First-principles data

crystal	symmetry	case	functional	remark	result
orthorhombic MoTa	Cmmm, No. 65	at the lattice parameters of WMo	MACE-MPA-0 (machine-learned potential)	-	lowest zone-center optical phonon frequency (negative if imaginary) 170.3 cm^-1
orthorhombic InB7N8	Amm2, No. 38	external pressure of 1 GPa	rev-vdW-DF2	doubtful: the gap is so narrow that the bands may be inverted	m_h* (harmonic average over directions) 1.054 mₑ
BiRuO3	R3c	-	CHGNet 0.3.0 (machine-learned potential)	doubtful: it relaxed to a cell whose proportions differ from the given one's by over 8%	elastic tensor component C44 30.73 GPa; ν_VRH 0.417; v_L (polycrystal) 4.102 km/s; transverse sound velocity v_t of the polycrystalline aggregate 1.551 km/s; Debye temperature (elastic) 223.8 K
orthorhombic ordered Zr0.5Ti0.5Pb	Pmma, No. 51	+2% uniaxial strain parallel to [100]	PBE	doubtful	mean atomic volume 23.4 Å3/atom